Calculated properties

At the PET-OMat-S (machine-learned potential) level, Mo2V2FeCoGa2 [P-4m2, no. 115] shows a VRH shear modulus G of 52.72 GPa, a polycrystalline Young's modulus (Hill) of 143.6 GPa, an elastic stiffness c11 of 263.4 GPa, an elastic stiffness c12 of 102.7 GPa, an elastic stiffness c13 of 154.0 GPa and an elastic stiffness c33 of 211.5 GPa.
At the PET-OMat-S (machine-learned potential) level, CaCuBi [F-43m, no. 216] shows a VRH shear modulus G of 27.27 GPa, a polycrystalline Young's modulus (Hill) of 69.40 GPa, an energy per atom referenced to the P63/mmc structure of -15.40 meV/atom, a Poisson's ratio (Voigt–Reuss–Hill average) of 0.273, a polycrystalline longitudinal sound velocity of 3.557 km/s and a polycrystalline shear wave velocity of 1.989 km/s.